Simulation summary

Q: What does HSE give for Hg2MgSeTe3Zn (Pmm2) (remark: doubtful: it includes the strain energy of another functional's geometry)?
A: The enthalpy of mixing ΔH_mix from the Pmm2 end members MgZn3SeTe3 and MgHg3SeTe3 is 6.088 meV per atom.